According to harmonic transition-state theory on optB88-vdW//rev-vdW-DF2, the reaction CH3N(CH)CH* → CH3NCH* + CH* on Pt(111) (remark: the same calculation in rev-vdW-DF2 missed its lab check on barriers) has a log10 of the forward rate constant in s⁻¹ (200 °C) of 3.2, a log10 of the forward rate constant in s⁻¹ (300 °C) of 5.1, a log10 of the forward rate constant in s⁻¹ (400 °C) of 6.5 and a log10 of the backward rate constant in s⁻¹ (300 °C, per site at unit coverages) of 0.4.

According to harmonic transition-state theory on RPBE//rev-vdW-DF2, the reaction Rh(CH2CHCH2)(CO)2* → Rh(CO)2* + CH2CHCH2* on Si-terminated MnP-type RhSi(011) (axes b < a < c) precovered with 20.2 Rh per nm² (1.58 nm² cell) (remark: an adsorbed state may be short-lived; it may split as it lands; the surface itself rearranges; may be too fast, as any rise to the separated fragments isn't counted) has a log10 of the forward rate constant in s⁻¹ (200 °C) of 13.0, a log10 of the forward rate constant in s⁻¹ (300 °C) of 13.1 and a log10 of the forward rate constant in s⁻¹ (400 °C) of 13.1.

According to harmonic transition-state theory on RPBE//rev-vdW-DF2, the elementary step MoBr4* → MoBr3* + Br* on the Si termination of Mo3Si(110) at 5.9 nm⁻² I precoverage (supercell area of 1.35 nm²) (remark: an adsorbed state may be short-lived; may be too fast, as any rise to the separated fragments isn't counted; the reactant is unbound in this method, so this means little) has a log10 of the forward rate constant in s⁻¹ (200 °C) of -2.9, a log10 of the forward rate constant in s⁻¹ (300 °C) of -0.5 and a log10 of the forward rate constant in s⁻¹ (400 °C) of 1.3.

According to harmonic transition-state theory on optB88-vdW//rev-vdW-DF2, the reaction Al(CH2CHCH2)(N(CH3)2)* → Al(CH2CHCH2)* + N(CH3)2* on Al-terminated NiAl(100) (remark: the same calculation in rev-vdW-DF2 missed its lab check on barriers) has a log10 of the forward rate constant in s⁻¹ (200 °C) of 5.4, a log10 of the forward rate constant in s⁻¹ (300 °C) of 6.7, a log10 of the forward rate constant in s⁻¹ (400 °C) of 7.6 and a log10 of the backward rate constant in s⁻¹ (300 °C, per site at unit coverages) of 6.8.